bixbyite In2O3, Ca atom occupying an In lattice site (CaIn), charge 0, spin 1/2, on the In site with 6 O at a mean 2.18 Å, about C1 symmetry, nucleus: In with 5 O at 2.08 to 2.21 Å, 2.53 Å from the atom with the most spin | DFT-HSE06 (remark: a lower, rearranged state exists) | ¹¹⁵In nuclear quadrupole coupling constant: 114 MHz | nuclear quadrupole coupling asymmetry η: 0.36 | Voronoi spin population of the atom: -0.007 electrons | s-orbital spin population in the atom's PAW sphere: -0.009 electrons | site-projected net spin of p character (PAW sphere): -0.009 electrons | d-projected spin magnetization within the atom's PAW sphere: 0.007 electrons
GaInO4Zn [P2/m], In-site vacancy (VIn), Ga and Zn ordered in rows, charge -1, spin 1, on the In site with 6 O at a mean 2.19 Å, about C2h symmetry, nucleus: In with 6 O at 2.15 to 2.21 Å, 3.82 Å from the atom with the most spin, mean of 2 alike | DFT-HSE06 (remark: this charge is never the stable one) | ¹¹⁵In nuclear quadrupole coupling constant: 148 MHz | nuclear quadrupole coupling asymmetry η: 0.76 | Voronoi spin population of the atom: 0.000 electrons